Task: estimate the r2SCAN meta-GGA result for Ga2AlNAs2 (P3m1).
Answer: ρ_calc 4.976 g/cm³, average nearest-neighbour interatomic distance 2.198 Å, a 3.713 Å, cell parameter along the c axis 9.231 Å and N-site bond length averaged over the 4 nearest neighbours 2.135 Å

Task: estimate the r2SCAN meta-GGA result for TiNbC₂ (R3̄m).
Answer: ρ_calc 6.373 g/cm³, average nearest-neighbour interatomic distance 2.200 Å, a 3.122 Å, cell parameter along the c axis 30.51 Å and Ti-site bond length averaged over the 6 nearest neighbours 2.190 Å

Task: estimate the DFT (PBE) result for AuAsO₂ (R3̄m).
Answer: ρ_calc 8.500 g/cm³, average nearest-neighbour interatomic distance 2.096 Å, a 3.298 Å, cell parameter along the c axis 18.90 Å and As-site bond length averaged over the 6 nearest neighbours 2.193 Å

Q: What does DFT (PBEsol) give for Sc₂GaN₃ (P3m1)?
A: The ρ_calc is 4.229 g/cm³, the average nearest-neighbour interatomic distance is 2.022 Å, the a is 3.408 Å, the cell parameter along the c axis is 15.74 Å and the Sc-site bond length averaged over the 4 nearest neighbours is 2.068 Å.

Q: What does PBE+D3(BJ) give for Ta2N2PI (Pc)?
A: The ρ_calc is 7.853 g/cm³, the average nearest-neighbour interatomic distance is 2.256 Å, the a is 8.900 Å, the cell length b is 5.173 Å, the cell parameter along the c axis is 5.238 Å and the conventional unit cell angle β is 106.1 degrees.

Q: What does r2SCAN meta-GGA give for HfTiNb₂Si₄ (Pmmm)?
A: The ρ_calc is 6.861 g/cm³, the average nearest-neighbour interatomic distance is 2.614 Å, the a is 3.627 Å, the cell length b is 4.617 Å, the cell parameter along the c axis is 7.580 Å and the Nb-site bond length averaged over the 6 nearest neighbours is 2.724 Å.

Task: estimate the DFT (PBE) result for LaLuSe₃ (P2₁/m).
Answer: ρ_calc 6.066 g/cm³, average nearest-neighbour interatomic distance 2.817 Å, cell length b 4.237 Å, cell parameter along the c axis 10.51 Å and mean radius of the first coordination shell around the selenium site 2.983 Å

Task: estimate the PBE+D3(BJ) result for hafnium ditelluride (P3̄m1).
Answer: ρ_calc 8.411 g/cm³, average nearest-neighbour interatomic distance 2.870 Å, a 3.882 Å, cell parameter along the c axis 6.560 Å and Hf-site bond length averaged over the 6 nearest neighbours 2.870 Å
In the lab, it shows a = 3.95, c = 6.69 Å (1T).

Q: What does r2SCAN meta-GGA give for Nb₅P₆ (P6₃/mcm)?
A: The ρ_calc is 5.772 g/cm³, the average nearest-neighbour interatomic distance is 2.506 Å, the a is 6.082 Å, the cell parameter along the c axis is 11.68 Å and the P-site bond length averaged over the 5 nearest neighbours is 2.520 Å.

Task: estimate the DFT (PBEsol) result for TaHfPt₂Te₈ (P2/m).
Answer: ρ_calc 9.164 g/cm³, average nearest-neighbour interatomic distance 2.735 Å, a 5.980 Å, cell length b 7.856 Å, cell parameter along the c axis 6.829 Å and conventional unit cell angle β 90.44 degrees

Task: estimate the DFT (PBEsol) result for WNbSi4 (P4/mmm).
Answer: ρ_calc 7.741 g/cm³, average nearest-neighbour interatomic distance 2.637 Å, a 3.226 Å, cell parameter along the c axis 8.020 Å and Nb-site bond length averaged over the 10 nearest neighbours 2.668 Å

Q: What does DFT (PBEsol) give for Na₂AgBiSb₂ (P4̄m2)?
A: The ρ_calc is 5.911 g/cm³, the average nearest-neighbour interatomic distance is 3.087 Å, the a is 4.682 Å, the cell parameter along the c axis is 7.771 Å and the Na-site bond length averaged over the 9 nearest neighbours is 3.431 Å.